Calculations on Zn at a substitutional site neighboring a vacancy (Zn(Si)–V(Si)) in c-elemental silicon (charge state -1, total spin 1/2, point group approx. Cs) with DD-PBE0 on HSE06 geometries yield a net spin on all the Si atoms of 0.99 electrons and a net spin on all the Zn atoms of 0.01 electrons.